We ran rev-vdW-DF2 on monoclinic Hf2Se10Sn3 [C2/m] (biaxially strained by -0.75% in the (001) plane) and found that its density of states within about 0.4 eV of the Fermi level is 0.321 states/eV per atom, its energy relative to the unstrained cell is 0.706 meV/atom and its mean in-plane stress, positive in tension is -0.571 GPa.
When monoclinic Al3HfNiPt2Zr2 [Cm] is calculated with DFT (PBEsol), the density of states within about 0.4 eV of the Fermi level is 0.474 states/eV per atom.
When MgPt2Ni [P4/mmm] (spins alternating (100) planes) is calculated with DFT (PBEsol), the density of states within about 0.4 eV of the Fermi level is 0.940 states/eV per atom, the spin polarisation near the Fermi level is -13.20 % and the energy relative to the ferromagnetic start is 0.00 meV per Ni atom.
We ran r2SCAN+D3(BJ) on In3B3N4P2 [Amm2] (at 10 GPa) and found that its density of states within about 0.4 eV of the Fermi level is 0.177 states/eV per atom.
We ran r2SCAN+rVV10 on SrFeN2 [Cmce] (+1.5% biaxial strain in the (100) plane) and found that its density of states within about 0.4 eV of the Fermi level is 0.603 states/eV per atom.
When orthorhombic AgGaTe2 [Amm2] (constrained to the AgAlTe2 lattice) is calculated with r2SCAN meta-GGA, the density of states within about 0.4 eV of the Fermi level is 0.243 states/eV per atom.
We ran rMS-RPBEl on HfW4Se10 [P-3m1] and found that its density of states within about 0.4 eV of the Fermi level is 0.432 states/eV per atom.
We ran r2SCAN meta-GGA on rhombohedral Co3NiSi6Ta2 [R3m] (P = 9 GPa) and found that its density of states within about 0.4 eV of the Fermi level is 0.321 states/eV per atom.
When Sn3CGe2 [P-4m2] (-0.75% uniaxial strain along [001]) is calculated with r2SCAN meta-GGA, the density of states within about 0.4 eV of the Fermi level is 0.121 states/eV per atom, the energy relative to the unstrained cell is 0.326 meV/atom and the uniaxial stress, positive in tension is -0.594 GPa.
When trigonal AgBPt [P-3m1] (-3% [11-20] uniaxial strain, lateral dimensions fixed) is calculated with r2SCAN meta-GGA (remark: doubtful: the cells may differ in a second way, such as a distortion that only some of them made, so their differences needn't come from the stated change), the density of states within about 0.4 eV of the Fermi level is 0.351 states/eV per atom.
We ran DFT (PBEsol) on hexagonal Mo2Ta [P63/mmc] (constrained to the TaCr2 lattice) and found that its density of states within about 0.4 eV of the Fermi level is 0.902 states/eV per atom.
When trigonal BiCaF6 [P3] is calculated with r2SCAN meta-GGA (remark: doubtful: the average over energy may be far from the value at the Fermi level itself, and can even change the other way), the density of states within about 0.4 eV of the Fermi level is 0.209 states/eV per atom.
When Hf4FeGa [P4/mcc] is calculated with HSE06 hybrid DFT, the density of states within about 0.4 eV of the Fermi level is 0.641 states/eV per atom.
We ran r2SCAN meta-GGA on tetragonal AuIn3N4Sr4 [I4mm] (biaxially strained by -1.5% in the (001) plane) and found that its density of states within about 0.4 eV of the Fermi level is 0.316 states/eV per atom, its energy relative to the unstrained cell is 4.046 meV/atom and its mean in-plane stress, positive in tension is -2.093 GPa.
When orthorhombic AsPTa2 [Imm2] (Imm2 atomic arrangement with 17% mixed pairs) is calculated with DFT (PBEsol), the density of states within about 0.4 eV of the Fermi level is 0.198 states/eV per atom.
We ran optB88-vdW on orthorhombic PS2Sc4Si [Cmme] and found that its density of states within about 0.4 eV of the Fermi level is 0.265 states/eV per atom.